First-principles data

crystal	symmetry	method	remark	mean electron effective mass [m_e]
Hg₂Mg₃S₄Se	R3m, no. 160	DFT-PBEsol	doubtful: the gap is so narrow that the bands may be inverted	0.08
SrAsH	R3m, no. 160	DFT-PBEsol	-	0.34
YGaF₆	Fm3̄m, no. 225	WC	-	0.61
AlScIn2N4	C2/m	DFT-r2SCAN	-	0.21
Mg2VN3	C2/c	mTASK	-	1.09
ZnHfS₃	R3̄c, no. 167	PBEsol+U	-	0.39
Ba₂AgAs	R3̄m, no. 166	DFT-r2SCAN	-	0.34
ZnIn₃AsS₄	P1, no. 1	DFT-HSE06	-	0.18
Cs₂RbKCl₄	P2/m, no. 10	optPBE-vdW	-	0.43
SrCaO₂	I4₁/amd, no. 141	DFT-r2SCAN	-	0.55
ScNbO4	P21/c	DFT-PBEsol	-	0.68
Ca₄MgZnP₂As₂	Cm, no. 8	optB88-vdW	-	0.34
RbGaSbH	P3m1	DFT-r2SCAN	-	0.08
Sr₆ZrO₈	Fm3̄m, no. 225	DFT (LDA)	-	0.47
Be₂CdHgTe₄	I4̄, no. 82	HLE17	doubtful	0.20
CsMg₄SbBi₂	P4/mmm, no. 123	DFT-PBEsol	doubtful	0.23